Computed values

1. W2CoIr (Pmma, no. 51), (1,1) superlattice: DFT (PBEsol) V/N 13.8 Å³/atom
2. Mg4ZnSiAl4 (Pmma, no. 51), (2,2) superlattice: WC D(E) averaged from about 0.4 eV below to about 0.4 eV above EF 0.382 states/eV per atom
3. Co2Al2Ga (P-3m1, no. 164): SevenNet-l3i5 (machine-learned potential) VRH shear modulus G 71.34 GPa, VRH-averaged elastic modulus E 185.3 GPa, C11 239.1 GPa, C12 111.6 GPa, C13 96.79 GPa, C33 295.1 GPa
4. SrCaPd2Ga (C2, no. 5), (1,1) superlattice: r2SCAN+D3(BJ) D(E) averaged from about 0.4 eV below to about 0.4 eV above EF 0.451 states/eV per atom